According to r2SCAN+rVV10, wurtzite-type GaN with magnesium substituted on 4.17% and titanium on 4.17% of the cation sites (fully relaxed, single Ga₄₄Mg₂Ti₂N₄₈ SQS, single domain) has a clamped-ion piezoelectric coefficient e33 of -0.89 C/m2, an internal-strain part of the piezoelectric stress constant e33 of 1.74 C/m2 and a clamped-ion elastic constant C33 of 448 GPa.
According to r2SCAN+rVV10, wurtzite GaN with Zn on 12.5% of the cation sites and W on 4.17% of the cation sites (stress-free, one quasi-random Ga40Zn6W2N48 cell, single domain) has a clamped-ion piezoelectric coefficient e33 of -0.89 C/m2, an internal-strain part of the piezoelectric stress constant e33 of 1.68 C/m2 and a clamped-ion elastic constant C33 of 442 GPa.
At the r2SCAN+rVV10 level, wurtzite AlN doped with 25% La on the cation sites, with the dopants aligned in continuous columns along the c axis (no external stress, supercell composition Al₃₆La₁₂N₄₈, one polar domain) shows a clamped-ion piezoelectric coefficient e33 of -0.61 C/m2, an internal-strain part of the piezoelectric stress constant e33 of 1.40 C/m2 and a clamped-ion elastic constant C33 of 396 GPa.
According to r2SCAN+rVV10, wurtzite GaN with Y on 8.33% of the cation sites ((0001) film at -1% biaxial strain, one quasi-random Ga44Y4N48 cell, single domain) has a clamped-ion piezoelectric coefficient e33 of -0.91 C/m2, an internal-strain part of the piezoelectric stress constant e33 of 1.87 C/m2 and a clamped-ion elastic constant C33 of 438 GPa.
At the r2SCAN+rVV10 level, HfO₂:(Gd,Ta) in the polar Pca2₁ phase, on 6.25% and 6.25% of cation sites respectively (unstressed, one Hf₂₈Gd₂Ta₂O₆₄ special quasi-random structure, single-domain, long axis labelled 1, positive 3 along the polarization relative to the fluorite parent phase) shows a clamped-ion piezoelectric coefficient e33 of 0.62 C/m2, an internal-strain part of the piezoelectric stress constant e33 of -2.11 C/m2 and a clamped-ion elastic constant C33 of 449 GPa.
At the r2SCAN+rVV10 level, Ce-doped polar orthorhombic Hf₀.₅Zr₀.₅O₂ (Pca2₁) with Ce on 6.25% of cation sites ((001) thin film under +2% epitaxial strain, equal biaxial, one Hf₁₅Zr₁₅Ce₂O₆₄ SQS supercell, single-domain, Cartesian 1 along the longest lattice vector of the polar cell, 3 along +P with fluorite as the zero of polarization) shows a clamped-ion piezoelectric coefficient e33 of 0.60 C/m2, an internal-strain part of the piezoelectric stress constant e33 of -2.83 C/m2 and a clamped-ion elastic constant C33 of 412 GPa.
At the r2SCAN+rVV10 level, HfO₂:(In,Nb) in the polar Pca2₁ phase, on 6.25% and 6.25% of cation sites respectively (unstressed, one Hf₂₈In₂Nb₂O₆₄ special quasi-random structure, single-domain, long axis labelled 1, positive 3 along the polarization relative to the fluorite parent phase) shows a clamped-ion piezoelectric coefficient e33 of 0.62 C/m2, an internal-strain part of the piezoelectric stress constant e33 of -2.05 C/m2 and a clamped-ion elastic constant C33 of 449 GPa.
At the r2SCAN+rVV10 level, wurtzite GaN with Sr on 12.5% of the cation sites and Zr on 12.5% of the cation sites (stress-free, one quasi-random Ga36Sr6Zr6N48 cell, single domain) shows a clamped-ion piezoelectric coefficient e33 of -0.85 C/m2, an internal-strain part of the piezoelectric stress constant e33 of 1.82 C/m2 and a clamped-ion elastic constant C33 of 366 GPa.
At the r2SCAN+rVV10 level, wurtzite-structure AlN with 25% of its cation sites occupied by La (fully relaxed, single Al₃₆La₁₂N₄₈ SQS, single domain) shows a clamped-ion piezoelectric coefficient e33 of -0.67 C/m2, an internal-strain part of the piezoelectric stress constant e33 of 1.78 C/m2 and a clamped-ion elastic constant C33 of 368 GPa.
According to r2SCAN+rVV10, polar orthorhombic ZrO₂ (space group 29) with cation-site Er at 6.25% and compensating O vacancies on 1.56% of the O sublattice ((001) thin film under 0% epitaxial strain, equal biaxial, one Zr₃₀Er₂O₆₃ SQS supercell, single-domain, Cartesian 1 along the longest lattice vector of the polar cell, 3 along +P with fluorite as the zero of polarization) has a clamped-ion piezoelectric coefficient e33 of 0.61 C/m2, an internal-strain part of the piezoelectric stress constant e33 of -2.10 C/m2 and a clamped-ion elastic constant C33 of 417 GPa.
According to r2SCAN+rVV10, wurtzite-structure Al₀.₇₅Sc₀.₂₅N with 16.7% of its cation sites occupied by La ((0001) film, εxx = εyy = -1%, single SQS cell (Al₂₈Sc₁₂La₈N₄₈), single ferroelectric domain) has a clamped-ion piezoelectric coefficient e33 of -0.70 C/m2, an internal-strain part of the piezoelectric stress constant e33 of 2.42 C/m2 and a clamped-ion elastic constant C33 of 342 GPa.
At the r2SCAN+rVV10 level, wurtzite-structure GaN with 33.3% of its cation sites occupied by Lu ((0001) film, εxx = εyy = -3%, single SQS cell (Ga₃₂Lu₁₆N₄₈), single ferroelectric domain) shows a clamped-ion piezoelectric coefficient e33 of -0.97 C/m2, an internal-strain part of the piezoelectric stress constant e33 of 1.85 C/m2 and a clamped-ion elastic constant C33 of 386 GPa.
According to r2SCAN+rVV10, wurtzite-structure Al₀.₆₇Sc₀.₃₃N with 8.33% of its cation sites occupied by In (fully relaxed, single Al₂₈Sc₁₆In₄N₄₈ SQS, single domain) has a clamped-ion piezoelectric coefficient e33 of -0.56 C/m2, an internal-strain part of the piezoelectric stress constant e33 of 2.91 C/m2 and a clamped-ion elastic constant C33 of 357 GPa.
At the r2SCAN+rVV10 level, Y,Ti-codoped polar orthorhombic (Pca2_1) ZrO₂ with Y on 6.25% and Ti on 3.12% of the cation sites and compensating vacancies on 1.56% of the O sites (unstressed, one Zr₂₉Y₂TiO₆₃ special quasi-random structure, single-domain, long axis labelled 1, positive 3 along the polarization relative to the fluorite parent phase) (remark: functionals disagree widely) shows a clamped-ion piezoelectric coefficient e33 of 0.60 C/m2 and an internal-strain part of the piezoelectric stress constant e33 of -2.06 C/m2.
According to r2SCAN+rVV10, wurtzite ZnO with Cd on 50% of the cation sites (stress-free, one quasi-random Zn24Cd24O48 cell, single domain) (remark: the gap is narrow, which makes responses unsure) has a clamped-ion piezoelectric coefficient e33 of -0.64 C/m2, an internal-strain part of the piezoelectric stress constant e33 of 2.27 C/m2 and a clamped-ion elastic constant C33 of 252 GPa.
At the r2SCAN+rVV10 level, In-doped wurtzite ZnO with In on 12.5% of cation sites and charge-compensating vacancies on 6.25% of cation sites (fully relaxed, single Zn₃₉In₆O₄₈ SQS, single domain) shows a clamped-ion piezoelectric coefficient e33 of -0.51 C/m2, an internal-strain part of the piezoelectric stress constant e33 of 2.01 C/m2 and a clamped-ion elastic constant C33 of 287 GPa.